compound; space group; case; theory; remark; substitutional energy [eV]
In5AlAs4P2; No. 25; tin incorporated on the indium sublattice (site 2 of 3), 1 of 10 replaced; vdW-DF-C09; doubtful: it includes the strain energy of another functional's geometry; 0.77
melilite-type Ba2ZnGe2O7; -; gallium incorporated on the germanium sublattice, 1 of 4 replaced; PBEsol; -; 2.14
ordered W0.5Mo0.5Si2; No. 3; niobium incorporated on the tungsten sublattice (site 2 of 3), 1 of 6 replaced; WC; doubtful: it includes the strain energy of another functional's geometry; -0.93
1T-TiSe2; P-3m1; Sn substituting for Ti, 1 in 9; r2SCAN+D3(BJ); -; 3.28
CdHgSTe; No. 160; phosphorus incorporated on the sulfur sublattice, 1 of 7 replaced; PET-MAD-S 1.6 (machine-learned potential); -; 1.01
Al2O3; R3m; Ge substituting for Al (5-fold site), 1 in 14; PBEsol; doubtful: it includes the strain energy of another functional's geometry; 6.49
SnGe2SiO8; No. 35; bismuth incorporated on the germanium sublattice (site 1 of 2), 1 of 4 replaced; PBE; -; 3.54
TaNbN2; P-6m2; C substituting for N, 1 in 24; SevenNet-l3i5 (machine-learned potential); -; 1.00
edgarbaileyite (Hg6Si2O7); -; gallium incorporated on the silicon sublattice, 1 of 4 replaced; PBEsol; -; 4.74
In2GaAlO6; P-6m2; Cd substituting for Al, 1 in 4; PBEsol; -; 6.71
SrCaOsH6; F-43m; Co substituting for Os, 1 in 4; r²SCAN; -; 1.32
Ni5Au7AgIn3; No. 38; aluminum incorporated on the indium sublattice (next to 10 Au and 2 Ni), 1 of 6 replaced; r²SCAN; doubtful: it includes the strain energy of another functional's geometry; -0.50
Zr2Ir; I4/mcm; Cu substituting for Ir, 1 in 8; PET-OMAD-S (machine-learned potential); -; 1.57
In3GaSe3S; No. 156; mercury incorporated on the indium sublattice (site 2 of 3), 1 of 12 replaced; PBE+D3(BJ); -; 1.20
ordered Mg0.25Zn0.75O; No. 38; gallium incorporated on the zinc sublattice (site 1 of 2), 1 of 12 replaced; SevenNet-0 (machine-learned potential); -; -0.25
Nb2Cr2CN; No. 99; cobalt incorporated on the chromium sublattice (next to 1 N), 1 of 8 replaced; LDA; -; 0.64
W2C (tungsten hemicarbide); No. 60; chlorine incorporated on the carbon sublattice, 1 of 8 replaced; PBEsol; -; 5.17
3C-SiC; F-43m; In substituting for Si, 1 in 16; r2SCAN+D3(BJ); doubtful: it includes the strain energy of another functional's geometry; 4.32
ScBiSb2Se6; -; cadmium incorporated on the scandium sublattice in a sheet, 1 of 4 replaced; r²SCAN; -; 3.92
NbNiAl2; I-4m2; Sn substituting for Al (site 1 of 2), 1 in 18; PBE; -; 0.95
TaNbS3Se; P3m1; Al substituting for Nb, 1 in 4; LDA; doubtful: it includes the strain energy of another functional's geometry; 2.60
GaAlPAs; Pmm2; In substituting for Ga, 1 in 8; PET-MAD-S 1.6 (machine-learned potential); -; 0.30
Al6PAs4Sb; No. 156; silicon incorporated on the arsenic sublattice (site 3 of 4), 1 of 16 replaced; LDA; doubtful: it includes the strain energy of another functional's geometry; 1.87
CuCrSnS4; No. 74; hafnium incorporated on the tin sublattice, 1 of 4 replaced; PET-OMat-S (machine-learned potential); -; -3.28
Li4BaSe2I2; No. 123; bismuth incorporated on the selenium sublattice, 1 of 8 replaced; PBEsol; doubtful: it includes the strain energy of another functional's geometry; 3.41
InGa2Al2Sb5; No. 160; tin incorporated on the antimony sublattice (next to 1 Al and 3 Ga), 1 of 20 replaced; SevenNet-l3i5+D3(BJ) (machine-learned potential); -; 0.17
PtGa; No. 198; silicon incorporated on the gallium sublattice, 1 of 16 replaced; PBE; -; 0.07
K4PCl; R-3m; S substituting for P, 1 in 4; PBE+D3; doubtful: it includes the strain energy of another functional's geometry; -2.32
GaAl3O6; R3; Ge substituting for Ga, 1 in 4; MACE-MPA-0 (machine-learned potential); -; 1.70
SrGaGeH; P3m1; La substituting for Sr, 1 in 9; PET-MAD-S 1.6 (machine-learned potential); -; -0.44
Rh2Bi; No. 225; lead incorporated on the bismuth sublattice, 1 of 8 replaced; r²SCAN; -; 0.46
PbSiGe2; R3m; P substituting for Ge (next to 1 Pb and 3 Si), 1 in 14; r2SCAN+SOC; doubtful: it includes the strain energy of another functional's geometry; 0.69